Compound	Symmetry	System	Functional	Remark	Result
manganese gallate(110) surface	C2/m, no. 12	11.5 Å slab	DFT (r2SCAN)	not the ground state	electron affinity 3.82 eV
MgZr₃	P4/mmm, no. 123	Mg_Zr× defect (next to 12 Zr), supercell of 36 atoms, under magnesium-rich conditions	DFT (r2SCAN)	-	E_form 0.38 eV